[PET-OMAD-S (machine-learned potential)] La4AsTe3 (space group Cmmm): E_f = -1.45 eV/atom